DFT results

amorphous InGaZnO4 of low density (4.75 g/cm³), Ga atom (bonded to 4 O; 3.46 Å from the defect) at an O vacancy holding two H (charge 0; as two H on metals; the missing O was bonded to 1 In and 3 Zn; nearest metals Zn at 1.9 Å, In at 2.0 Å, Zn at 2.1 Å, Zn at 2.9 Å and Zn at 3.1 Å) by r²SCAN (remark: such values missed their lab check; a learned potential made the glass; the sign means little, as η is near 1) => quadrupole coupling C_Q of ⁷¹Ga 32.3 MHz, field-gradient asymmetry η 0.92
formation of MoBr* and HBr* from MoBr2* and H* on the (001) facet of β-Mo2N terminated by both molybdenum and nitrogen by RPBE//rev-vdW-DF2 (remark: this method puts whole depositions too far uphill) => reaction energy (each species adsorbed separately) 1.98 eV
a-In–Ga–Zn–O with cation ratio In:Ga:Zn = 3:1:1, O atom (bonded to 1 In and 2 Ga; to 2 In and 2 Ga without the defect; 1.95 Å from the defect) at an O vacancy (charge +2; the missing O was bonded to 1 In and 2 Ga; nearest metals Ga at 2.0 Å, In at 2.1 Å, Ga at 2.3 Å, Zn at 2.7 Å and In at 3.4 Å) by HSE06 on r²SCAN geometries (remark: such values missed their lab check; a learned potential made the glass) => quadrupole coupling C_Q of ¹⁷O 5.57 MHz
the gas-phase dissociative ionization e⁻ + H2NCH2CH2NH2 → CH2NH2⁺ + CH2NH2 + 2 e⁻, parent molecule: ethylenediamine by B2GP-PLYP-D3(BJ)//ωB97X-D3(BJ) (remark: this method's mean absolute error is over its lab check's limit) => thermochemical threshold energy at 0 K 9.32 eV
CC(O)CC(CF2)O* → CCCC(CF2)O* + O* on the Al-terminated θ-CuAl2(001) surface by harmonic transition-state theory on r²SCAN+rVV10//rev-vdW-DF2 (remark: the same calculation in rev-vdW-DF2 missed its lab check on barriers; the surface itself rearranges; only an estimate, as no saddle converged) => log10 of the forward rate constant in s⁻¹ (200 °C) 6.7, log10 of the forward rate constant in s⁻¹ (300 °C) 7.8, log10 of the forward rate constant in s⁻¹ (400 °C) 8.7, log10 of the backward rate constant in s⁻¹ (300 °C, per site at unit coverages) -6.8
a-In–Ga–Zn–O with cation ratio In:Ga:Zn = 2:1:1, 99 O atoms, pristine structure from quench run 1 by HSE06 on r²SCAN geometries (remark: such values missed their lab check; a learned potential made the glass) => mean size of the quadrupole coupling C_Q of ¹⁷O (over all) 3.74 MHz, mean size of the quadrupole coupling C_Q of ¹⁷O (over the 51 bonded to 3 metals) 4.68 MHz, mean size of the quadrupole coupling C_Q of ¹⁷O (over the 48 bonded to 4 metals) 2.75 MHz
low quartz (SiO2), O vacancy complexed with an O vacancy, charge +1, spin 1/2, about C1 symmetry, nucleus: Si with 4 O at 1.61 to 1.62 Å, 3.07 Å from the atom with the most spin by DD-PBE0 on HSE06 geometries (remark: this charge is never the stable one; the isotropic part lacks core polarization) => isotropic ²⁹Si hyperfine coupling a -21.8 MHz, axial ²⁹Si hyperfine coupling b (A∥ = a + 2b) -1.72 MHz
the aqueous cleavage of the Hf-N bond of Hf(OH)3-NH2 (a cluster model of the oxidised surface of a nitride of Hf) by HF2⁻, 3 further explicit waters, etchant at 1 mol/L, a path on which the metal first binds the new group by r²SCAN-D4/SMD//B3LYP-D4 (remark: this method missed its lab check; the change with temperature is unreliable; the metal has fewer neighbors than in many solids, so may react far more easily than its film; the metal may hold too few waters; ωB97M-V's barriers on metals are below measured ones) => log10 of the Eyring rate per bond in s⁻¹ (80 °C, 1 mol/L of etchant) 5.5
otherwise clean Si(001)-2×1 with in-plane strain ε∥ = −1.5%, reaction PH2* → PH* + H* (decomposition of an adsorbed fragment; the group's H moves to a surface Si atom that is two bonds from its site, and its P atom bonds to a surface Si atom that is two bonds from its site) at the two atoms of one dimer (Si-PH2 and Si-H), surface supercell of 2.29 nm² by r²SCAN+rVV10 (remark: a bare dimer is flat rather than buckled in some state) => length of the new H-Si bond in the product 1.49 Å, length of the new P-Si bond in the product 2.38 Å
gaseous SeEt2, name: diethylselenium by ωB97M-V//ωB97X-D3(BJ) (remark: the ion is at best metastable) => Se 4p share of the extra electron's orbital in the fragmented anion 94 %, root-mean-square radius of the extra electron's orbital in the fragmented anion 1.6 Å
BaPd2P2 (space group P4/mmm), r2SCAN structure by r²SCAN + Boltzmann transport with a constant mean free path (remark: not checked against measurements) => transverse orbital magnetoresistance Δρ/ρ (averaged over three axes, with field times mean free path at 100 T nm) 0.39 %, transverse orbital magnetoresistance Δρ/ρ (averaged over three axes, with field times mean free path at 1000 T nm) 12 %, longitudinal orbital magnetoresistance Δρ/ρ (averaged over three axes, with field times mean free path at 100 T nm) 0.10 %, longitudinal orbital magnetoresistance Δρ/ρ (averaged over three axes, with field times mean free path at 1000 T nm) 2.2 %
a free-standing (001) film of 6 cation layers cut from polar orthorhombic (Pca21) ZrO2, polar axis c, with 1 × (O replaced by NH) on each face per 27 Å² cell, faces named by its polarization as cut by r²SCAN+rVV10 (remark: not checked against measurements; the film left that phase as it relaxed, and what it became depends on the search) => mean bond length in cation layer 1 (counted from the polarization's positive face) 2.086 Å, mean bond length in cation layer 2 (counted from the polarization's positive face) 2.131 Å, mean bond length in cation layer 3 (counted from the polarization's positive face) 2.136 Å, mean bond length in cation layer 4 (counted from the polarization's positive face) 2.136 Å, mean bond length in cation layer 5 (counted from the polarization's positive face) 2.131 Å, mean bond length in cation layer 6 (counted from the polarization's positive face) 2.086 Å